Simulation summary

At the HISS level, a (010)-oriented surface of Mg5 Rh6 Sn1 (space group Cmmm) (6.6 Å thick film) (remark: doubtful) shows a N(E) within ~0.2 eV of E_F of 0.324 states/eV per atom.
According to GGA-PBEsol, neutral Ir_Zn (next to 10 Zn) in Ir1 La1 Zn11 (space group P-1) (26-site supercell) has a N(E) within ~0.4 eV of E_F of 0.403 states/eV per atom.
At the GGA-PBEsol level, Fe1 Pd8 (space group I4/mmm) shows a volume of 14.3 Å^3/atom.
According to r2SCAN meta-GGA, Al3 Mo2 O12 W1 (space group C2/m) has an E_f of -2.68 eV/atom.